DFT results

free-standing (-101) slab of monoclinic (P21/c) Hf0.5Zr0.5O2 with 8 cation layers, strained +1.5% along both in-plane axes, Hf and Zr on alternating atomic planes, nothing adsorbed; r²SCAN+rVV10 (remark: not checked against measurements); mean cation–O bond length for 2-coordinate O at the surface: 2.00 angstrom; mean Bader charge of 2-coordinate oxygen at the surface: -1.29 e; mean cation–O bond length for 3-coordinate O at the surface: 2.11 angstrom; mean Bader charge of 3-coordinate oxygen at the surface: -1.31 e